| Formula | System | Method | Mean Cu-N bond length between added atoms and the substrate [Å] |
|---|---|---|---|
| N/Cu(111) (fcc) with one N adatom per cell | in-plane cell area 89 Å² | r²SCAN | 1.82 |